Computed values

| formula | space group | functional | result |
|---|---|---|---|
| MgP | P4₂/mnm, no. 136 | r²SCAN | electric field gradient V_zz at Mg -0.56 ×10²¹ V/m²; η of the EFG at Mg 0.00; modulus of the magnesium nuclear quadrupole coupling e²Qq/h 2.69 MHz; highest Mg NQR frequency 0.808 MHz; electric field gradient V_zz at P 11.1 ×10²¹ V/m²; η of the EFG at P 0.05 |
| Rb2Sc2Sb2S | I4/mmm | r2SCAN+rVV10 | electric field gradient V_zz at S -0.87 ×10²¹ V/m²; η of the EFG at S 0.00; modulus of the sulfur nuclear quadrupole coupling e²Qq/h 1.45 MHz; highest S NQR frequency 0.726 MHz |
| Sr₄InSi₃ | Pmm2, no. 25 | r²SCAN | color coordinate L* 70; CIELAB a* (+ red, − green) -3; CIELAB b* -2; C* (CIELAB color) 3 |
| Ti₃NbB₄ | Amm2, no. 38 | r²SCAN | mean ε2 over 800–2500 nm (interband only, no Drude term) 16 |